First-principles data

α-AlF3(01-12) decorated with a single added AlF3 unit, ligand transfer F* + AlCl(CH3)2 → CH3* + AlFCl(CH3), which hands CH3 to the added Al atom (originally bonded to 5 F; already with 2 CH3 in place of as many F), A = 1.92 nm² per surface cell by r2SCAN+rVV10 (remark: this method missed its lab check on barriers; a higher saddle may lie on the way; other bonds change too) -> reverse barrier (from the adsorbed products) 1.20 eV, overall barrier (largest rise from any state to a later one, desorption included) 2.46 eV
α-cristobalite SiO2(101) with 4.9 single silanols per nm², etch step (*O)3Si(OCH3) + HF(g) + H2O(g) → (*O)2SiF(OCH3) + *OH + H2O(g) (HF breaking the Si-O back bond, with H2O as the proton's relay), 1.63 nm² cell by HSE06-D3(BJ)//r2SCAN+rVV10 (remark: r2SCAN+rVV10 missed its lab check on barriers; the product is barely a minimum) -> reverse barrier (from the adsorbed products) 0.02 eV
otherwise hydrogen-covered silicon (001)-(2×1) surface, reaction BH2* + H* → BH* + H2(g) (elimination from an adsorbed fragment; the group's H leaves with the other site's H) at the two atoms of one dimer (Si-BH2 and Si-H), lateral cell area of 2.36 nm² by RPBE//r2SCAN+rVV10 (remark: not checked against measurements; the path's product lies well above the lowest) -> reverse barrier (from the adsorbed products) 0.66 eV
clean (0001) surface of Ru, reaction WCl5 → WCl4* + Cl* (dissociative adsorption), lateral cell area of 1.01 nm² by rev-vdW-DF2//r2SCAN+rVV10 (remark: r2SCAN+rVV10 missed its lab check on barriers; other bonds change too) -> reverse barrier 0.84 eV
threefold-coordinated C atom (Si_3≡C•) near the interface of SiO2 on polar 4H-SiC faces, 0.8 Å into the 4H-SiC from interface 2, the C face, (000-1), of 4H-SiC against SiO2, total charge 0, reaction: C• + H2O → C-OH + H by LC-ωPBE (remark: one path at one site in one model; the released atom ends up bonded, not free; an end point may not be fully relaxed; not checked against measurements) -> reverse barrier 1.14 eV
bare alpha-Al2O3(0001), etch step CCl4(g) → CCl3 (near the surface, with no covalent bond to it) + Cl (on 1 Al), where the CCl3 is held as a cation (CCl4 breaking its C-Cl bond), A = 1.37 nm² per surface cell by r2SCAN+rVV10 (remark: not checked against measurements; the product is barely a minimum) -> reverse barrier 0.01 eV
OH/4H-SiC(0001) (1 OH per surface Si site), etch step (*C)3Si(OH) + H2O(g) + H2O(g) → (*C)2Si(OH)2 + *CH + H2O(g) (H2O breaking the Si-C back bond, with a second H2O as the proton's relay), 0.98 nm² slab model by rev-vdW-DF2//r2SCAN+rVV10 (remark: r2SCAN+rVV10 missed its lab check on barriers; a higher saddle may lie on the way; on the hexagonally stacked one of this polytype's two terraces; the saddle covers only a later part of the step; the saddle covers only part of the step) -> reverse barrier (from the adsorbed products) 2.08 eV
β-Si3N4(0001) (NH2: 6.0 nm⁻², NH: 6.0 nm⁻²), etch step (*N)2(*NH)SiF + HCl(g) + NH3(g) → (*N)2SiClF···*NH2 + NH3(g) (HCl adding across the Si-N back bond (to *NH), with NH3 as the proton's relay), 1.50 nm² slab model by HSE06-D3(BJ)//r2SCAN+rVV10 with a ωB97M-V cluster correction (remark: r2SCAN+rVV10 missed its lab check on barriers; a higher saddle may lie on the way; the saddle covers only a later part of the step; the saddle covers only part of the step) -> reverse barrier (from an intermediate) 1.95 eV
Re(0001) with a terrace O density of 8.6 per nm², etch step *ReO + *O → ReO2(g) (the Re is an adatom, and takes O from the terrace), A = 1.05 nm² per surface cell by RPBE//r2SCAN+rVV10 (remark: not checked against measurements; a structure isn't fully relaxed) -> reverse barrier (from the adsorbed products) 0.47 eV
•Si≡Si3 defect near the Al2O3/Si(001) interface, 0.5 Å into the Si from interface 2, the lower (001) face of Si against Al2O3, total charge 0, reaction: Si• + HF → Si-F + H by r2SCAN+rVV10 (remark: one path at one site in one model; the released atom ends up bonded, not free; an end point may not be fully relaxed; more than one step, with one saddle converged; the path dips below its end; the products have a lower arrangement; not checked against measurements) -> reverse barrier 0.45 eV
Si dangling bond backed by three Si atoms near the interface of SiO2 on Si0.75Ge0.25(001) under strain to Si, 0.8 Å into the Si0.75Ge0.25 from interface 2, total charge 0, reaction: Si• + H2 → Si-H + H by LC-ωPBE (remark: one path at one site in one model; the released atom ends up bonded, not free; an end point may not be fully relaxed; the path dips below its end; the same calculation in HSE06 missed its lab check) -> reverse barrier 0.83 eV, reaction energy (final less initial state) 0.32 eV
otherwise hydrogen-covered germanium (001)-(2×1) surface, reaction Si3H8(g) → Si2H5* + SiH3* (dissociative adsorption) at the two atoms of one dimer (bare Ge and bare Ge), lateral cell area of 2.56 nm² by HSE06-D3(BJ)//r2SCAN+rVV10 with a ωB97M-V cluster correction (remark: r2SCAN+rVV10 missed its lab check on barriers; one fragment hasn't reached its own site; other bonds change too) -> reverse barrier 0.29 eV